Simulation summary

[SevenNet-l3i5 (machine-learned potential)] ScInAl2O6 in R3: G_Hill = 91.96 GPa, E_VRH = 234.5 GPa, highest Γ-point phonon frequency of the simulation cell = 671.1 cm^-1, InAlO3–ScAlO3 mixing energy (R3c endmembers as reference) = 4.036 meV/atom, polycrystalline Poisson's ratio ν (Hill average) = 0.275, aggregate compressional wave velocity VP = 7.705 km/s
[PET-OMat-S (machine-learned potential)] cubic Hg3PbS4 in Pm-3m, No. 221: bulk elastic modulus = 62 GPa
[PBEsol] monoclinic TaNbAsP in Pc, No. 7, O substituting for As, x_O = 12.5%: calculated E_gap (HOMO-LUMO) = 0.000 eV
[HSE06+D3(BJ)] rocksalt LiCl in Fm-3m, No. 225, (110)-oriented surface, 14.3 Å thick film: ionisation energy = 7.7 eV